Calculated properties

CaLaZnNbO₆ in No. 1 by DFT (LDA) (remark: doubtful: it includes the strain energy of another functional's geometry) => E_f -3.08 eV atom⁻¹
CdAsP in No. 24 by DFT (r2SCAN) => E_f -0.14 eV atom⁻¹
Ir₂RhPt in No. 119 by hybrid DFT (HSE06) (remark: doubtful: it includes the strain energy of another functional's geometry) => E_f 0.02 eV atom⁻¹
Na₅Li₃S₄ in No. 6 by MACE-MPA-0+D3(BJ) (machine-learned potential) => E_f -1.26 eV atom⁻¹
In₂Al₄P₃As₃ in No. 156 by PET-OMAD-S (machine-learned potential) => E_f -0.37 eV atom⁻¹
Ti₃MoIr₂ in No. 65 by mBEEF => E_f -0.81 eV atom⁻¹
Hf₂W₂N₃ in No. 44 by hybrid DFT (HSE06) (remark: doubtful: it includes the strain energy of another functional's geometry) => E_f -0.77 eV atom⁻¹
YPd₅Si in No. 123 by PET-OMAD-S (machine-learned potential) => E_f -0.84 eV atom⁻¹
Ta₂GaC in No. 160 by DFT-PBEsol => E_f -0.59 eV atom⁻¹
Mn4Rh4BiSb3 in P-43m by PET-OMat-S (machine-learned potential) => E_f -0.18 eV atom⁻¹
V₄InGaC₂ in No. 187 by hybrid DFT (HSE06) => E_f -0.55 eV atom⁻¹
K2ScBiTe4 in P2/m by hybrid DFT (HSE06) => E_f -1.07 eV atom⁻¹
Si2O3 in P21/c by LAK (remark: doubtful: it includes the strain energy of another functional's geometry) => E_f -2.14 eV atom⁻¹
Cs₂MoF₅ in No. 123 by DFT (r2SCAN) (remark: not the ground state) => E_f -2.87 eV atom⁻¹
CdHg3Zn2Se6 in Cm by PET-OMAD-S (machine-learned potential) => E_f -0.39 eV atom⁻¹
HfTiInN in No. 164 by DFT-PBEsol => E_f -1.16 eV atom⁻¹
CaGeF₆ in No. 225 by DFT-PBEsol => E_f -3.07 eV atom⁻¹
V2AgGa in P4/mmm by hybrid DFT (HSE06) (remark: doubtful: it includes the strain energy of another functional's geometry) => E_f 0.06 eV atom⁻¹
Hf₃ZrAl₂ in No. 164 by DFT (r2SCAN) => E_f -0.33 eV atom⁻¹
Cu₃Rh₄Ge₂ in No. 164 by DFT (LDA) (remark: doubtful: it includes the strain energy of another functional's geometry) => E_f -0.27 eV atom⁻¹
Cu₆Se₃S in No. 146 by MACE-MPA-0 (machine-learned potential) => E_f -0.13 eV atom⁻¹
TiIrCoAl in F-43m by DFT (r2SCAN) => E_f -0.91 eV atom⁻¹
Cs2Rb2OI2 in I4/mmm by r²SCAN+D3(BJ)-ATM => E_f -1.65 eV atom⁻¹
AgIn₂GaF₆ in No. 164 by DFT-PBEsol => E_f -1.84 eV atom⁻¹
In₂GaBSb₄ in No. 25 by DFT (r2SCAN) => E_f 0.05 eV atom⁻¹
Y₃Zn₂Ga in No. 164 by PET-OMat-S (machine-learned potential) => E_f -0.47 eV atom⁻¹
Na₂MgCdAs₂ in No. 115 by BEEF-vdW => E_f -0.49 eV atom⁻¹
CdSn3Se4 in Pm-3m by DFT (LDA) => E_f -0.43 eV atom⁻¹
CTAS (Ca₃Al₃Si₂TaO₁₄) by DFT (LDA) (remark: doubtful: it includes the strain energy of another functional's geometry) => E_f -3.42 eV atom⁻¹
Y4Hf3ZrP4 in C2/m by DFT-PBEsol => E_f -1.10 eV atom⁻¹
SrLaAgIn in No. 216 by hybrid DFT (HSE06) (remark: doubtful: it includes the strain energy of another functional's geometry) => E_f -0.39 eV atom⁻¹
Cs2I5Cl in R-3m by DFT (r2SCAN) => E_f -1.08 eV atom⁻¹